Heusler ScPd₂Al [No. 225], (110)-oriented surface, film 8.9 angstroms in thickness
functional: r2SCAN
surface energy: 1.35 J/m²

monoclinic Y₂NiF₈ [No. 12], (110)-oriented surface, film 11.0 angstroms in thickness
functional: LDA
remark: doubtful: it includes the strain energy of another functional's geometry
surface energy: 1.25 J/m²

hexagonal zinc telluride [No. 186], (10-10)-oriented surface, film 3.7 angstroms in thickness
functional: LDA
remark: doubtful: it includes the strain energy of another functional's geometry
surface energy: 0.35 J/m²
experiment: ZnTe (F-43m): surface energy = 0.56 J/m² ((110) face, fracture energy, fracture experiments)

monoclinic FeNi₄ [No. 12], (100)-oriented surface, film 7.1 angstroms in thickness
functional: MEAM (force field)
surface energy: 2.00 J/m²

YRu2CP [Cmcm], (100) surface, 3.7 Å film
functional: SOGGA
remark: doubtful: it includes the strain energy of another functional's geometry
surface energy: 2.16 J/m²

tetragonal CdHg₂Te₃ [No. 119], (100)-oriented surface, film 6.9 angstroms in thickness
functional: r2SCAN+D4+SOC
remark: doubtful: it includes the strain energy of another functional's geometry
surface energy: 0.28 J/m²

orthorhombic calcium ruthenium trioxide [No. 62], (001)-oriented surface, film 7.9 angstroms in thickness
functional: r2SCAN
surface energy: 1.42 J/m²

LaTiIr2Ga [I-4m2], (100) surface, 6.1 Å film
functional: PET-OMat-S (machine-learned potential)
surface energy: 1.34 J/m²